Computed values

Within r2SCAN disordered spins, Ga2Fe6C (P4/mmm) (transition: Curie) is found to have a mean-field Curie temperature from disordered local moments of 1316 K.